Q: What does r2SCAN give for the (0001) surface of Ti₂Ta₂C₂Sb (P6₃/mmc, No. 194)?
A: The surface formation energy is 0.98 J/m².

Q: What does r2SCAN give for the (010) surface of CaGaGeN₃ (Cc, No. 9)?
A: The surface formation energy is 1.49 J/m².